First-principles data

Mo3Nb2N5 (P-6m2) | PET-OMat-S (machine-learned potential) | mean atomic volume: 10.5 A^3/atom
PbRh2Cr (I4/mmm), +2% isotropic strain within the (001) plane | LDA | net magnetic moment μ: 0.00 μB per atom